Simulation summary

formula; symmetry; method; result
Ba4FeRe2O12; C2/m; r2SCAN+U; Weiss constant θ -32 K
Ag1 Au1 Se4 Y2; P-6m2, hexagonal; HSE06; calculated band gap 2.3 eV
Cd1 S3 Sn2; Imm2, orthorhombic; r2SCAN+SOC; "SOC-induced valence-band spin splitting 5 meV; coefficient α of the SOC-induced valence-band spin splitting 0.18 eV Å; magnitude of the conduction-band spin splitting 0.00 meV; SOC-induced spin-splitting parameter α (conduction band) 0.14 eV Å"
Al2 Ni1 Y6; P-62m, hexagonal; r²SCAN; "n(Y 4d) per atom summed over filled states 2.0; mean energy of the filled yttrium 4d states measured from the Fermi level -1.29 eV; n(Ni 3d) per atom summed over filled states 8.8; mean energy of the filled nickel 3d states measured from the Fermi level -1.93 eV; n(Al 3p) per atom summed over filled states 2.5; mean energy of the filled aluminum 3p states measured from the Fermi level -1.42 eV"